DFT results

Na2ZnSnS4 (I-42m) by PBEsol -> calculated Eg 1.34 eV; vs experiment: Na2ZnSnS4 (tetragonal, I-4): band gap = 3.1 eV
ScNiSn, (100) slab, about 10 Å thick by HSE06 -> calculated Eg 0.00 eV
MnFe11Ir4 (Pm-3m) by r²SCAN -> calculated Eg 0.00 eV
Ca2PbBr6 (C2/m) by HISS+SOC -> calculated Eg 3.99 eV
Zr4FeAg, (110) film, about 9 Å thick by r²SCAN -> calculated Eg 0.00 eV
TiNbMoCu (F-43m) by HISS -> calculated Eg 0.00 eV
BaPdSn (P2_13), (001) surface, 7.1 Å film by HISS -> calculated Eg 0.00 eV
MgHfPt2Bi2 (I-42d), (110) surface, 4.6 Å film by HSE06 -> calculated Eg 0.47 eV
LaCuIn (P-62m), (10-10) surface, 6.4 Å film by HSE06 -> calculated Eg 0.00 eV
Au5Ag, (10-10) film, about 9 Å thick ({11-20} on the underlying hexagonal axes), with Cu for the outermost Au by rev-vdW-DF2 -> calculated Eg 0.00 eV
Ca2Li8AsP3 (Pm) by r²SCAN -> calculated Eg 1.41 eV
Zr3NbC2N2 (P-6m2) by OFR2 -> calculated Eg 0.00 eV